| Formula | Symmetry | Case | Method | Density of states within about 0.4 eV of the Fermi level [states/eV per atom] |
|---|---|---|---|---|
| Au | Im-3m | Rh substituting for Au, 1 in 32 | r²SCAN+SOC | 0.348 |